r²SCAN ΔSCF on r²SCAN+rVV10 geometries run on F/a-SiO₂ at 4.1 F atoms nm⁻², surface Si atom (bonded to 4 O, and to N of the adsorbate; 1.2 Å below the adsorbate-free surface's top heavy atom) beside intact adsorbed Hf(NEt2)4, coverage 0.69 per nm² (remark: its lab check passed, but had no case like this; one small patch, and a learned potential made the glass; the surface is metastable, as it has a lower form) finished: BE(Si 2p3/2) relative to E_vac of the surface prior to adsorption (single-line experimental calibration) = 109.03 eV, Si 2p3/2 BE shift from the substrate signal = -0.48 eV, Si 2p3/2 core-level shift excluding final-state screening, relative to the same line of the substrate = 0.11 eV, relaxation contribution to the Si 2p3/2 chemical shift with respect to the substrate peak = -0.59 eV
HISS run on twofold-coordinated O with a dangling bond (bonded to two Hf) near the a-HfO₂/monolayer-MoS₂ interface, 1.5 Å into the amorphous HfO2 from interface 2, total charge 0, reaction: O-H + H′2 → O-H′ + HH′ (remark: one path at one site in one model; may include a change elsewhere in the stack; not checked against measurements) finished: energy of the initial state with respect to a lone neutral passivated site and a free H₂ molecule = 0.19 eV, ΔE_TS relative to a lone neutral passivated DB and H₂ gas = 2.32 eV, energy of the final state with respect to the neutral passivated site alone and a free H₂ molecule = 0.47 eV
HSE06 on r²SCAN+rVV10 geometries run on polar orthorhombic Hf₀.₅Zr₀.₅O₂ (space group Pca2_1) with 3.12% of the cations replaced by Ba and 6.25% by Ta, stress-free, one quasi-random Zr15Hf14Ta2BaO64 cell, uniform polarization reversal with oxygen crossing the cation planes, through Pbcm (remark: not checked against measurements) finished: polarization reversal barrier = 158.0 meV per formula unit
r²SCAN+rVV10 on rescaled r²SCAN geometries run on MoN (Pnma), phosphorus interstitial migration, at rest P takes a site of N and pushes that atom out (remark: not checked against measurements; the small cell strains the interstitial, raising its energy; the small cell strains the saddle, raising its energy; a lower path may have been missed; reaching this path from the most stable site may cost more) finished: migration barrier for 3D diffusion without ZPE correction = 3.92 eV, E_m for 3D diffusion (incl. r2SCAN ZPE) = 3.91 eV
HSE06+D3(BJ)//r²SCAN+rVV10 run on single Co adatom on β-Si3N4(0001) with 6.0 Si-H and 6.0 NH per nm², including any reaction with the surface (remark: the same calculation in r2SCAN+rVV10 missed its lab check; it reacts with the surface, and a lower structure may well be missing) finished: adsorption energy relative to the isolated gas-phase atom (positive = exothermic) = 1.14 eV
r2SCAN run on amorphous In-Ga-Zn oxide (In:Ga:Zn = 1:4:1), O vacancy with one H 3.0 Å away (charge 0; as a hydroxyl; the missing O was bonded to 1 In and 2 Ga; the metals nearest to the vacant site are Ga at 1.4 Å, In at 1.7 Å, Ga at 1.7 Å, Ga at 3.3 Å and Ga at 3.4 Å) (remark: not checked against measurements; a learned potential made the glass; it may ionize in a larger cell) finished: rms EPR linewidth ΔB_rms (whole pattern, In, Ga and H hyperfine structure) = 398.3 mT, overall ESR hyperfine broadening from In, Ga and H nuclei (standard deviation σ, single dominant nucleus excluded) = 77.0 mT, unpaired-spin participation ratio relative to the cell size (about 170 atoms) = 0.046
rev-vdW-DF2 run on adsorbed MoO₂I₂ on Mo(110) with preadsorbed I at 5.3 atoms/nm², 1.12 nm² cell (remark: the layer rearranges into a higher form than its reference, and a lower one may exist) finished: net atoms-in-molecules (AIM) charge of the adsorbate = -2.11 e, adsorption-induced work function shift Δφ = 0.56 eV, upper end of the adsorbate's harmonic vibrational spectrum = 507 cm^-1
r²SCAN+rVV10 run on wurtzite GaN with 12.5% Mg and 12.5% Sn on the cation sublattice, stress-free, one quasi-random Ga36Mg6Sn6N48 cell finished: effective number of nearest neighbors of Ga = 3.9, mean bond length around Ga = 1.951 Å, effective number of nearest neighbors of Sn = 4.0, mean bond length around Sn = 2.052 Å, effective number of nearest neighbors of Mg = 4.0, mean bond length around Mg = 2.052 Å
LAK on r²SCAN geometries run on Be-doped GaP (F-43m, 7.7×10²⁰ cm⁻³, 3.12% of Ga sites substituted), periodic array of neutral dopants, at the undoped r2SCAN lattice, no spin-orbit coupling (remark: not checked against measurements) finished: Ω_cell × rms hole–dopant matrix element M_kk′ for k and k′ 0.58 Å⁻¹ apart at 0.27 eV from the band edge = 22 eV Å³
r2SCAN run on diffusive transport of boron along the Σ3[11̄0](111) symmetric tilt GB in copper (fcc) (remark: this method missed its lab check) finished: energy change on segregation from the lowest-energy site in bulk Cu (negative if energetically favourable) = 0.01 eV
RPBE//rev-vdW-DF2 run on surface dissociation step AlCl₄* + * → AlCl₃* + Cl* on Al/Ru-terminated RuAl(110) (remark: this method puts whole depositions too far uphill) finished: reaction energy at infinite separation of the adsorbed species = -0.41 eV
r²SCAN+rVV10//rev-vdW-DF2 run on cyclo[CCH₂CH₂CHCHCH₂CH₂CH]* dissociating to cyclo[CCH₂CHCHCHCH₂CH₂CH]* + H* on the θ-phase CuAl₂(101) surface with Al/Cu termination (remark: not checked against measurements) finished: reaction energy at infinite separation of the adsorbed species = -0.17 eV